Calculated properties

GGA-PBEsol run on BeZn3Te4 in R3m, No. 160, +6.75% shear strain between [1-100] and [0001] finished: lowest optical-branch frequency at the BZ center (negative for an imaginary mode) = 33.66 cm⁻¹, average ε∞ = 8.680, directionally averaged long-wavelength refractive index = 2.946
MS0 run on Ag2In in C2/c, No. 15 finished: ΔEf = -0.08 eV per atom
HSE03 run on Li2LuAlO4 in I-42m, No. 121 finished: theoretical energy gap = 6.26 eV
r²SCAN run on YTaN2 in P6_3/mmc, No. 194 (remark: without LO-TO splitting) finished: ω_max(Γ) = 672 cm⁻¹
PET-MAD-S 1.6 (machine-learned potential) run on RbNaSn2Cl6 in R3, No. 146 finished: ΔEf = -1.56 eV per atom
MS-PBEl run on Hf3Si2 in P4/mbm, No. 127, -0.5% biaxial strain in the (001) plane finished: V/N = 17.7 Å³ per atom
GGA-PBEsol run on Fe7Ga in I4/mmm, No. 139, +3% biaxial strain in the (110) plane, other dimensions held finished: lowest optical-branch frequency at the BZ center (negative for an imaginary mode) = 141.7 cm⁻¹
GGA-PBEsol run on GeSiC2 in P-4m2, No. 115, +1.2% biaxial strain in the (001) plane (remark: without LO-TO splitting) finished: ω_max(Γ) = 759 cm⁻¹
AM05 run on GeSiS4 in I-4, No. 82 finished: effective mass of electrons = 0.98 m_0
HSE run on Na2TlPSe4 in I-42m, at 2 GPa finished: lowest optical-branch frequency at the BZ center (negative for an imaginary mode) = 19.92 cm⁻¹
GGA-PBEsol run on Al4AsBi3 in P-43m, No. 215 finished: theoretical energy gap = 0.00 eV
HSEsol run on Al4B2N4AsP in Cm, No. 8 finished: theoretical energy gap = 1.27 eV
r²SCAN run on CdHfN2 in R-3m, -1.6% biaxial strain in the (0001) plane finished: lowest optical-branch frequency at the BZ center (negative for an imaginary mode) = 68.06 cm⁻¹, average ε∞ = 8.418, directionally averaged long-wavelength refractive index = 2.901, birefringence Δn (ne − no) = -0.129
HSE run on La3SnO in Pm-3m, No. 221, +0.8% biaxial strain in the (001) plane (remark: without LO-TO splitting) finished: ω_max(Γ) = 355 cm⁻¹
HSE run on Ru2Ti2CN in Pm, No. 6 finished: N(E) within ~0.2 eV of EF = 0.445 states/eV per atom
DFT-LDA run on BaCa4Cd in P4/mmm, No. 123, +3% biaxial strain in the (001) plane, other dimensions held finished: theoretical energy gap = 0.00 eV
PET-MAD-S 1.6 (machine-learned potential) run on FrNa2AsS4 in I-42m, No. 121 finished: c44 = 1.79 GPa, VRH Poisson's ratio = 0.397, longitudinal sound speed in the polycrystalline material = 3.049 km s⁻¹, polycrystalline transverse sound velocity = 1.260 km s⁻¹, Debye temperature from elastic wave velocities = 137.4 K
PET-OMat-S (machine-learned potential) run on Hg5SSe4 in R3m, No. 160 finished: lowest optical-branch frequency at the BZ center (negative for an imaginary mode) = 18.53 cm⁻¹
optB88-vdW run on Ba4H4AtCl3 in I4mm, No. 107 finished: energy relative to the composition-weighted average of BaHAt and BaHCl in their P4/nmm forms = 44.83 meV per atom
B1WC run on ZrTiPt2Si2 in P-4m2, -0.8% biaxial strain in the (100) plane finished: theoretical energy gap = 1.88 eV
GGA-PBEsol run on HgSb2S2Cl2 in C2/m finished: polycrystalline transverse sound velocity = 1.268 km s⁻¹, Debye temperature from elastic wave velocities = 141.5 K
GGA-PBEsol run on BaSb in P-6m2, No. 187 finished: compression modulus = 31 GPa
GGA-PBEsol run on aluminum vanadate in F-43m, No. 216 finished: V/N = 21.2 Å³ per atom
HSE run on Mg3RhGa2 in Immm, -2% uniaxial strain along [100] (remark: doubtful: it relaxed to a cell whose proportions differ from the given one's by over 8%) finished: V/N = 17.9 Å³ per atom